Formula; Symmetry; System; Functional; Result
AlAuCaMg; C2/m; (110)-oriented surface, 8.1 Å thick layer; r²SCAN+rVV10; D(E) averaged from about 0.2 eV below to about 0.2 eV above EF 0.632 states/eV per atom
C5Zr6; C2/m; (110)-oriented surface, 4.7 Å thick layer; HSE06 hybrid DFT; theoretical band-gap energy 0.0 eV